Calculated properties

Within r²SCAN, Ba2AuAs [Fm-3m] is found to have a shear modulus (Hill average) of 22.39 GPa, a Young's modulus (Hill average) of 56.40 GPa, a Poisson's ratio (Hill average) of 0.259, a longitudinal speed of sound in a polycrystal of 3.107 km/s, a transverse speed of sound in a polycrystal of 1.771 km/s and an elastic Debye temperature of 185.0 K.
In3As2P [Cmc2_1] was studied in PBEsol, where its shear modulus (Hill average) equals 27.27 GPa, its Young's modulus (Hill average) equals 70.76 GPa, its highest zone-centre vibration of the computed cell equals 314.4 cm⁻¹, its energy of mixing from InP and InAs in the P63mc structure equals 2.186 meV/atom, its Poisson's ratio (Hill average) equals 0.297 and its Vickers hardness (empirical estimate) equals 4.118 GPa.
Within PET-OMAD-S (machine-learned potential), LaAg2Sn2 [P4/nmm] is found to have a shear modulus (Hill average) of 15.50 GPa, a Young's modulus (Hill average) of 43.46 GPa, an elastic constant C11 of 87.01 GPa, an elastic constant C12 of 70.03 GPa, an elastic constant C13 of 61.09 GPa and an elastic constant C33 of 108.3 GPa.
scandium oxyorthosilicate [I4_1/amd] was studied in MACE-MPA-0 (machine-learned potential), where its shear modulus (Hill average) equals 85.07 GPa, its Young's modulus (Hill average) equals 216.1 GPa, its elastic constant C11 equals 322.1 GPa, its elastic constant C12 equals 111.1 GPa, its elastic constant C13 equals 95.24 GPa and its elastic constant C33 equals 201.3 GPa.
La3Ag2 [Fmmm] was studied in MACE-MPA-0 (machine-learned potential), where its shear modulus (Hill average) equals 16.76 GPa, its Young's modulus (Hill average) equals 43.57 GPa, its elastic constant C11 equals 54.74 GPa, its elastic constant C12 equals 30.11 GPa, its elastic constant C13 equals 27.45 GPa and its elastic constant C33 equals 48.48 GPa.
In2AlN2As [Imm2] was studied in SevenNet-0 (machine-learned potential), where its shear modulus (Hill average) equals 26.99 GPa, its Young's modulus (Hill average) equals 72.94 GPa, its Poisson's ratio (Hill average) equals 0.351, its Vickers hardness (empirical estimate) equals 4.075 GPa, its longitudinal speed of sound in a polycrystal equals 4.594 km/s and its transverse speed of sound in a polycrystal equals 2.199 km/s.
Within PET-OMAD-S (machine-learned potential), In5AlAsP3Sb2 [Pm] is found to have a shear modulus (Hill average) of 24.64 GPa, a Young's modulus (Hill average) of 64.33 GPa, a highest zone-centre vibration of the computed cell of 407.1 cm⁻¹, an energy of mixing from In5AlP4Sb2 and In5AlAs4Sb2 in the Pm structure of -0.671 meV/atom, a Poisson's ratio (Hill average) of 0.305 and a Vickers hardness (empirical estimate) of 3.721 GPa.
Sr2RuH6 [Fm-3m] was studied in r²SCAN, where its shear modulus (Hill average) equals 34.73 GPa, its Young's modulus (Hill average) equals 85.45 GPa, its elastic constant C11 equals 109.5 GPa, its elastic constant C12 equals 24.41 GPa, its elastic constant C44 equals 30.33 GPa and its Poisson's ratio (Hill average) equals 0.230.
CsAlTe2 [C2/c] was studied in PET-MAD-S 1.6 (machine-learned potential), where its shear modulus (Hill average) equals 7.06 GPa, its Young's modulus (Hill average) equals 17.61 GPa, its Poisson's ratio (Hill average) equals 0.247, its longitudinal speed of sound in a polycrystal equals 2.255 km/s, its transverse speed of sound in a polycrystal equals 1.307 km/s and its elastic Debye temperature equals 124.6 K.
Within PET-OMat-S (machine-learned potential), Rh2CoNi5Ag4 [P1] is found to have a shear modulus (Hill average) of 42.40 GPa, a Young's modulus (Hill average) of 115.9 GPa, a highest zone-centre vibration of the computed cell of 264.0 cm⁻¹, an energy of mixing from RhCo3Ag2 and RhNi3Ag2 in the Cm structure of 4.557 meV/atom, a Poisson's ratio (Hill average) of 0.366 and a longitudinal speed of sound in a polycrystal of 4.493 km/s.
RuPtNiAl3 [P4mm] was studied in PET-OMat-S (machine-learned potential), where its shear modulus (Hill average) equals 85.53 GPa, its Young's modulus (Hill average) equals 221.2 GPa, its elastic constant C11 equals 251.4 GPa, its elastic constant C12 equals 151.2 GPa, its elastic constant C13 equals 121.3 GPa and its elastic constant C33 equals 316.1 GPa.
Within EAM (force field), Cu8Pt3 [C2/m] is found to have a shear modulus (Hill average) of 50.70 GPa, a Young's modulus (Hill average) of 137.6 GPa, a highest zone-centre vibration of the computed cell of 261.4 cm⁻¹, a Poisson's ratio (Hill average) of 0.357, a longitudinal speed of sound in a polycrystal of 4.057 km/s and a transverse speed of sound in a polycrystal of 1.912 km/s.
In4AlGa7P6As6 [P1] was studied in PET-OMAD-S+D3(BJ) (machine-learned potential), where its shear modulus (Hill average) equals 33.96 GPa, its Young's modulus (Hill average) equals 87.97 GPa, its highest zone-centre vibration of the computed cell equals 398.5 cm⁻¹, its energy of mixing from In2Ga4P3As3 and In2Al4P3As3 in the P1 structure equals 2.270 meV/atom, its Poisson's ratio (Hill average) equals 0.295 and its Vickers hardness (empirical estimate) equals 5.128 GPa.
Within MACE-MPA-0 (machine-learned potential), Ni3Al2 [Fdd2] is found to have a shear modulus (Hill average) of 64.60 GPa, a Young's modulus (Hill average) of 170.7 GPa, a Poisson's ratio (Hill average) of 0.321, a longitudinal speed of sound in a polycrystal of 6.158 km/s, a transverse speed of sound in a polycrystal of 3.160 km/s and an elastic Debye temperature of 462.7 K.
Within rVV10, AsNF2 [Cmc2_1] is found to have a shear modulus (Hill average) of 6.13 GPa, a Young's modulus (Hill average) of 16.41 GPa and a Poisson's ratio (Hill average) of 0.339.
Sc2Ti2Ni8Al3Ga [Cm] was studied in SevenNet-0 (machine-learned potential), where its shear modulus (Hill average) equals 38.69 GPa, its Young's modulus (Hill average) equals 106.3 GPa, its highest zone-centre vibration of the computed cell equals 330.1 cm⁻¹, its energy of mixing from ScTiNi4Al2 and ScTiNi4Ga2 in the P-6m2 structure equals -1.319 meV/atom, its Poisson's ratio (Hill average) equals 0.373 and its longitudinal speed of sound in a polycrystal equals 5.661 km/s.
TiSi [C2/c] was studied in SevenNet-0 (machine-learned potential), where its shear modulus (Hill average) equals 63.88 GPa, its Young's modulus (Hill average) equals 166.1 GPa, its Poisson's ratio (Hill average) equals 0.300, its longitudinal speed of sound in a polycrystal equals 7.243 km/s, its transverse speed of sound in a polycrystal equals 3.871 km/s and its elastic Debye temperature equals 524.4 K. In the lab, TiSi (Pnma) shows a Young's modulus of 214.84 GPa.
Within PET-MAD-S 1.6 (machine-learned potential), Ag2TlInS4 [I-4] is found to have a shear modulus (Hill average) of 11.43 GPa, a Young's modulus (Hill average) of 32.02 GPa, a highest zone-centre vibration of the computed cell of 302.5 cm⁻¹, an energy of mixing from AgInS2 and AgTlS2 in the I-42d structure of 0.479 meV/atom, a Poisson's ratio (Hill average) of 0.400 and a longitudinal speed of sound in a polycrystal of 3.542 km/s.
Mn2ZnO6 [P-31m] was studied in PET-OMat-S (machine-learned potential), where its shear modulus (Hill average) equals 61.73 GPa, its Young's modulus (Hill average) equals 160.4 GPa, its elastic constant C11 equals 262.1 GPa, its elastic constant C12 equals 111.1 GPa, its elastic constant C13 equals 84.29 GPa and its elastic constant C33 equals 161.8 GPa.
La2PdN2 [I4/mmm] was studied in PBEsol, where its shear modulus (Hill average) equals 55.07 GPa, its Young's modulus (Hill average) equals 143.2 GPa, its Poisson's ratio (Hill average) equals 0.301, its longitudinal speed of sound in a polycrystal equals 4.942 km/s, its transverse speed of sound in a polycrystal equals 2.638 km/s and its elastic Debye temperature equals 339.2 K.
Zr3Au2In [P4/mmm] was studied in PET-OMAD-S (machine-learned potential), where its shear modulus (Hill average) equals 42.74 GPa, its Young's modulus (Hill average) equals 114.2 GPa, its elastic constant C11 equals 140.9 GPa, its elastic constant C12 equals 99.81 GPa, its elastic constant C13 equals 98.52 GPa and its elastic constant C33 equals 177.8 GPa.
Within PET-MAD-S 1.6 (machine-learned potential), Sc3GeN [P4/mbm] is found to have a shear modulus (Hill average) of 62.10 GPa, a Young's modulus (Hill average) of 157.7 GPa, an elastic constant C11 of 205.5 GPa, an elastic constant C12 of 67.70 GPa, an elastic constant C13 of 77.03 GPa and an elastic constant C33 of 172.6 GPa.
Within PET-OMat-S (machine-learned potential), Zr2Nb2Fe4As3P [Pm] is found to have a shear modulus (Hill average) of 91.31 GPa, a Young's modulus (Hill average) of 236.1 GPa, a highest zone-centre vibration of the computed cell of 381.3 cm⁻¹, an energy of mixing from ZrNbFe2P2 and ZrNbFe2As2 in the Pmn21 structure of 4.430 meV/atom, a Poisson's ratio (Hill average) of 0.293 and a longitudinal speed of sound in a polycrystal of 6.181 km/s.
Within PET-MAD-S 1.6 (machine-learned potential), Al3GaSbAs3 [R3m] is found to have a shear modulus (Hill average) of 36.47 GPa, a Young's modulus (Hill average) of 91.42 GPa, a highest zone-centre vibration of the computed cell of 366.5 cm⁻¹, an energy of mixing from Al3GaSb4 and Al3GaAs4 in the P-43m structure of 28.66 meV/atom, a Poisson's ratio (Hill average) of 0.253 and a Vickers hardness (empirical estimate) of 5.507 GPa.